Calculated properties

We ran r²SCAN on Hg₂CdZnS₄ in No. 121 and found that its hole effective mass in the ab plane is 0.70 m_0 and its hole effective mass along the c axis is 0.77 m_0.

When BaSiO3 in P21/c is calculated with r²SCAN, the hole effective mass along the b axis is 7.9 m_0 and the hole effective mass along the c axis is 12 m_0.

We ran r²SCAN on SiO2 in Cmcm and found that its hole effective mass along the c axis is 1.0 m_0 and its hole effective mass along the b axis is 1.9 m_0.

We ran r²SCAN on InClF₂ in No. 136 and found that its hole effective mass in the ab plane is 1.6 m_0.

When SrInTaO₅ in No. 15 is calculated with r²SCAN, the hole effective mass at 18° from the c* axis is 1.6 m_0, the effective hole mass along a direction 18° from the a axis is 3.9 m_0 and the hole effective mass along the b axis is 7.5 m_0.

We ran r²SCAN on orthorhombic BiF₃ and found that its effective mass of holes in the a direction is 3.5 m_0, its hole effective mass along the c axis is 3.7 m_0 and its hole effective mass along the b axis is 5.4 m_0.

When LuOI in P4/nmm is calculated with r2SCAN+rVV10, the hole effective mass in the ab plane is 0.46 m_0 and the hole effective mass along the c axis is 4.6 m_0.

When C₃₂H₂₈N₆NiO₄ in No. 2 is calculated with r2SCAN+rVV10, the hole effective mass at 17° from the a* axis is 33 m_0.